First-principles data

| formula | space group | case | method | remark | result |
|---|---|---|---|---|---|
| cubic diamond (C) | - | interstitial cobalt, 1E20 defects/cc, defect charge -1, free-carrier scattering off | HSE06 (partly with r2SCAN force constants) + T-matrix and Boltzmann transport | the same calculation in r2SCAN missed its lab check on dopants that give free carriers; from a small supercell, whose images affect the defect strongly | lattice thermal conductivity at 300 K (with only the defect's force-constant change, as if it had no mass) 577 W/(m K) |
| wurtzite AlN | - | antimony-for-aluminum substitution, 1E20 defects/cc, defect charge -2, free-carrier scattering off | r2SCAN + T-matrix and Boltzmann transport | this method missed its lab check on dopants that give free carriers; the defect's scattering is probably a little low | lattice thermal conductivity at 300 K (perpendicular to c) 79.0 W/(m K); lattice thermal conductivity at 300 K (along c) 86.7 W/(m K) |
| 3C-SiC | - | interstitial fluorine, q = -1, without phonon-carrier scattering | PBEsol (partly with r2SCAN force constants) + T-matrix and Boltzmann transport | the same calculation in r2SCAN missed its lab check on dopants that give free carriers; the defect's scattering is probably a little low; may not be converged in the phonon mesh | lattice thermal conductivity at 300 K (1e17 defects/cm³) 482 W/(m K); lattice thermal conductivity at 300 K (1e18 defects/cm³) 478 W/(m K); lattice thermal conductivity at 300 K (1e19 defects/cm³) 441 W/(m K); lattice thermal conductivity at 300 K (1e20 defects/cm³) 294 W/(m K); lattice thermal conductivity at 300 K (1e21 defects/cm³) 131 W/(m K) |
| MgO | Fm3̄m, #225 | fluorine-for-oxygen substitution, 1E20 defects/cc, defect charge +1, free-carrier scattering off | PBEsol (partly with r2SCAN force constants) + T-matrix and Boltzmann transport | the same calculation in r2SCAN missed its lab check on dopants that give free carriers | lattice thermal conductivity at 300 K (with only the defect's mass change) 54.0 W/(m K) |
| zincblende BP | - | molybdenum-for-boron substitution, defect conc. 1E20/cm3, q = +1, 2 unpaired e⁻, excl. free-carrier scattering | HSE06 (partly with r2SCAN force constants) + T-matrix and Boltzmann transport | the same calculation in r2SCAN missed its lab check on dopants that give free carriers; leaves out scattering by the defect's spin or reorientation; from a small supercell, whose images affect the defect strongly | lattice thermal conductivity at 300 K (free paths limited by boundaries to 20 nm) 25.8 W/(m K); lattice thermal conductivity at 300 K (free paths limited by boundaries to 100 nm) 53.7 W/(m K); lattice thermal conductivity at 300 K (free paths limited by boundaries to 1000 nm) 82.6 W/(m K) |
| cubic In₂O₃ | - | fluorine-for-oxygen substitution, 1E20 defects/cc, defect charge +1, free-carrier scattering off | r2SCAN + T-matrix and Boltzmann transport | this method missed its lab check on dopants that give free carriers; the change in the bonds probably reaches beyond the atoms calculated | lattice thermal conductivity at 300 K (with only the defect's mass change) 13.4 W/(m K) |
| zincblende AlP | - | boron-for-phosphorus substitution, 1E20 defects/cc, defect charge -2, free-carrier scattering off | r2SCAN + T-matrix and Boltzmann transport | this method missed its lab check on dopants that give free carriers; the defect's scattering is probably a little low | lattice thermal conductivity at 300 K (free paths limited by boundaries to 20 nm) 12.7 W/(m K); lattice thermal conductivity at 300 K (free paths limited by boundaries to 100 nm) 29.7 W/(m K); lattice thermal conductivity at 300 K (free paths limited by boundaries to 1000 nm) 57.1 W/(m K) |
| alpha-Al₂O₃ | - | chromium-for-aluminum substitution, neutral defect with 3 unpaired electrons, concentration 1 × 10²⁰ cm⁻³, directionally averaged | r2SCAN + T-matrix and Boltzmann transport | this method missed its lab check; leaves out scattering by the defect's spin or reorientation | lattice thermal conductivity at 300 K (with only the defect's mass change) 37.0 W/(m K); lattice thermal conductivity at 300 K (with only the defect's force-constant change) 38.5 W/(m K) |
| wurtzite ZnO | P63mc | Ti on Zn's site, charge +2, no free-carrier scattering, 1e20 defects/cm³, averaged over directions | HSE06 (partly with r2SCAN force constants) + T-matrix and Boltzmann transport | the same calculation in r2SCAN missed its lab check on dopants that give free carriers | lattice thermal conductivity at 300 K (with only the defect's mass change) 53.0 W/(m K) |
| GaInZnO₄ | R3m, #160 | zirconium-for-gallium substitution, modeled as ordered, 1 x 10^20 defects per cm^3 of charge +1, ignoring phonon scattering by free carriers, mean over all directions | HSE06 (partly with r2SCAN force constants) + T-matrix and Boltzmann transport | the same calculation in r2SCAN missed its lab check on dopants that give free carriers; the real, disordered material conducts heat much less well | lattice thermal conductivity at 300 K (with only the defect's mass change) 25.2 W/(m K) |
| β-Ga₂O₃ | C2/m, #12 | sodium-for-gallium substitution, Ga_oct site, charge state -2, n_def = 1 × 10²⁰ cm⁻³, scattering by free carriers not included, isotropic average | HSE06 (partly with r2SCAN force constants) + T-matrix and Boltzmann transport | the same calculation in r2SCAN missed its lab check on dopants that give free carriers; the defect's scattering is probably a little low | lattice thermal conductivity at 300 K (with only the defect's force-constant change) 14.2 W/(m K) |
| zinc-blende GeSi | F-43m | Al on Si's site, ordered model, charge -1, no free-carrier scattering, 1e20 defects/cm³ | PBEsol (partly with r2SCAN force constants) + T-matrix and Boltzmann transport | the same calculation in r2SCAN missed its lab check on dopants that give free carriers; the change in the bonds probably reaches beyond the atoms calculated; the real, disordered material conducts heat much less well | lattice thermal conductivity at 300 K (free paths limited by boundaries to 20 nm) 8.55 W/(m K); lattice thermal conductivity at 300 K (free paths limited by boundaries to 100 nm) 20.1 W/(m K); lattice thermal conductivity at 300 K (free paths limited by boundaries to 1000 nm) 43.7 W/(m K) |
| β-Si₃N₄ | - | zirconium-for-silicon substitution, neutral defects, 1 × 10²⁰ cm⁻³, directionally averaged | PBEsol (partly with r2SCAN force constants) + T-matrix and Boltzmann transport | the same calculation in r2SCAN missed its lab check; may not be converged in the phonon mesh; this method makes the pure crystal's conductivity far too high | lattice thermal conductivity at 300 K (free paths limited by boundaries to 20 nm) 15.7 W/(m K); lattice thermal conductivity at 300 K (free paths limited by boundaries to 100 nm) 26.6 W/(m K); lattice thermal conductivity at 300 K (free paths limited by boundaries to 1000 nm) 39.1 W/(m K) |